formula & symmetry & case & method & remark & total energy with respect to the I$\bar{4}$-ordered phase [meV/atom] \\
\hline
Ag$_2$InSbSe$_4$ & Aem2 & - & r²SCAN & - & -22.98 \\
Li$_2$BeSiTe$_4$ & Ama2 & - & LDA & doubtful: it includes the strain energy of another functional's geometry & 134.9 \\
AgLiIn$_2$Te$_4$ & Aem2 & - & AM05 & doubtful: it includes the strain energy of another functional's geometry & 29.80 \\
BeZnSiGeAs$_4$ & C2 & atomic ordering with C2 symmetry & Hartree-Fock & doubtful: it includes the strain energy of another functional's geometry & -6.081 \\
CuAgAl$_2$Te$_4$ & Ama2 & - & LDA & doubtful: it includes the strain energy of another functional's geometry & 57.65 \\
Ag$_2$ZnCl$_4$ & Aem2 & - & r²SCAN & doubtful: it includes the strain energy of another functional's geometry & 31.98 \\
Cu$_2$ZnGeTe$_4$ & Fmm2 & - & SCAN+rVV10 & doubtful: it includes the strain energy of another functional's geometry & 2.346 \\
Ag$_2$CuPS$_4$ & Fmm2 & - & MACE-MPA-0 (machine-learned potential) & - & 30.42 \\
NaAgIn$_2$Se$_4$ & Fmm2 & - & HSE06 & doubtful: it includes the strain energy of another functional's geometry & 16.37 \\
MgZnSn2As4 & Aem2 & - & r²SCAN & - & 24.11 \\
InGaAlTe$_4$ & P$\bar{4}$2$_1$m & P$\bar{4}$ ordered phase, 33% dissimilar pairs & HSEsol & doubtful: it includes the strain energy of another functional's geometry & 9.217 \\
BeCu$_2$PbTe$_4$ & Ama2 & - & HSE06 & doubtful: it includes the strain energy of another functional's geometry & 22.06 \\
BiGa2AlN4 & Fmm2 & - & HSE06 & - & -7.011 \\
CaMgPb$_2$P$_4$ & Aem2 & - & r²SCAN & - & 19.84 \\
Cu$_2$InBSe$_4$ & Fmm2 & - & r2SCAN0 & doubtful: it includes the strain energy of another functional's geometry & 4.248 \\
Cd$_2$SnSiAs$_4$ & Fmm2 & - & SCAN & doubtful: it includes the strain energy of another functional's geometry & 45.98 \\